Simulation summary

| formula | space group | system | method | remark | softest optical mode frequency at q = 0 (negative if unstable) [cm-1] |
|---|---|---|---|---|---|
| Al<sub>3</sub>WCo<sub>2</sub> | P-4m2 | - | MACE-MPA-0 (machine-learned potential) | - | 139.4 |
| ZnAuAs | P6<sub>3</sub>mc | - | PET-OMat-S (machine-learned potential) | - | 28.73 |
| MoV<sub>2</sub>TiO<sub>6</sub> | R3 | - | MACE-MPA-0 (machine-learned potential) | doubtful: it relaxed to a cell whose proportions differ from the given one's by over 8% | 67.65 |
| PdNa<sub>2</sub>S<sub>2</sub> | Cmc2<sub>1</sub> | - | PET-OMat-S (machine-learned potential) | - | 31.71 |
| SnGaLaCa | Amm2 | - | PBEsol | - | 79.82 |
| TaZr<sub>2</sub>Hf<sub>3</sub>N<sub>6</sub> | P3m1 | - | PBEsol | - | 62.77 |
| Ba2Au2STeF2 | P4mm | - | PET-MAD-S 1.6 (machine-learned potential) | - | -67.49 |
| Ag<sub>2</sub>Mg<sub>2</sub>Sr | I4/mmm | - | r2SCAN | - | 82.19 |
| NbMo5 | Cmmm | - | PET-OMat-S (machine-learned potential) | - | 160.3 |
| ordered Y<sub>3</sub>Sc<sub>0.5</sub>In<sub>0.5</sub>N<sub>4</sub> | C2/m | - | SevenNet-0 (machine-learned potential) | - | 87.56 |
| AuFe<sub>2</sub>Y<sub>3</sub> | P4/mmm | - | PET-OMat-S (machine-learned potential) | - | 46.32 |
| Co<sub>4</sub>V<sub>3</sub>Si | Pmmm | - | MACE-MPA-0 (machine-learned potential) | doubtful: it relaxed to a cell whose proportions differ from the given one's by over 8% | -116.0 |
| TiCoNi2Ge2 | P4mm | - | PET-OMat-S (machine-learned potential) | - | 90.91 |
| NbAlCa<sub>2</sub>O<sub>6</sub> | C2/m | - | SevenNet-0 (machine-learned potential) | - | 70.83 |
| C<sub>18</sub>H<sub>10</sub>Cl<sub>2</sub>O<sub>2</sub>Te<sub>2</sub> | P2<sub>1</sub>/c | - | rVV10 | - | 16.85 |
| Ni<sub>2</sub>Co<sub>4</sub>Nb<sub>5</sub>Mo | Imm2 | - | PET-OMat-S (machine-learned potential) | - | -91.09 |
| NiPt<sub>2</sub>Ir<sub>3</sub> | C2/m | - | MACE-MPA-0 (machine-learned potential) | - | 78.37 |
| WYbMg<sub>2</sub>O<sub>6</sub> | R3 | - | SevenNet-0 (machine-learned potential) | - | 118.6 |
| PdAgCo<sub>2</sub> | P2<sub>1</sub>/m | - | EAM (force field) | - | 62.77 |
| ordered CaZn<sub>2</sub>Al<sub>0.5</sub>Ga<sub>1.5</sub> | C222 | - | PBEsol | - | 62.94 |
| beta-brass (ZnCu) | Pm-3m | biaxially strained by +1.5% in the (111) plane | LDA | - | 215.8 |
| ZrTaCr<sub>2</sub>C<sub>4</sub> | P2/m | - | MACE-MPA-0 (machine-learned potential) | not the ground state | -86.20 |
| ZnPbS<sub>2</sub> | P4/mmm | - | MACE-MPA-0 (machine-learned potential) | - | -145.2 |
| Au<sub>5</sub>CdP | P4/mmm | - | PBEsol | - | 49.05 |
| Cu<sub>2</sub>CaO<sub>3</sub> | Cmmm | - | MACE-MPA-0 (machine-learned potential) | - | 22.47 |
| CmPt<sub>2</sub> | Fd-3m | under an applied pressure of 12 GPa | r2SCAN | - | 46.29 |
| platinum(II) sulfide (PtS) | P4<sub>2</sub>/mmc | biaxially strained by -1.5% in the (001) plane | WC | - | 105.2 |
| MgIn2 | I4/mmm | +4.5% uniaxial strain along [110] | PBEsol | - | 40.42 |
| Cl | Cmce | at 1.5 GPa | PET-OMat-S+D3(BJ) (machine-learned potential) | - | 49.54 |
| ordered La<sub>2</sub>Zr<sub>1.5</sub>Ti<sub>0.5</sub>BiSb | C2 | - | PET-OMat-S (machine-learned potential) | - | 56.17 |
| CoIrSc<sub>6</sub> | I4/mmm | - | PET-OMat-S (machine-learned potential) | - | 113.6 |
| C<sub>10</sub>H<sub>4</sub>F<sub>2</sub>O<sub>2</sub>Se | Pnma | - | rVV10 | - | 20.79 |